Calculations on Hf₂CuAu (space group P4mm, #99) with r2SCAN yield a bulk modulus K of 144 GPa.

With r2SCAN, we obtain for Sc₄MnRh₅ (space group P4/mmm, #123) a bulk modulus K of 154 GPa.

With r2SCAN+rVV10, we obtain for LaIn₃Se₆ (space group P2₁/m, #11) a bulk modulus K of 60 GPa.

With r2SCAN, we obtain for Hf₂Pt₃Zn (space group P4mm, #99) a bulk modulus K of 184 GPa.

With r2SCAN, we obtain for PdPtCuIn (space group I4̄m2, #119) a bulk modulus K of 172 GPa.

Calculations on V₅Ru (space group Cmmm, #65) with r2SCAN yield a bulk modulus K of 223 GPa.

Calculations on MgCuP (space group F4̄3m, #216) with r2SCAN yield a bulk modulus K of 87 GPa.

Calculations on LaRu₄B₄ (space group P4₂/n, #86) with r2SCAN yield a bulk modulus K of 235 GPa.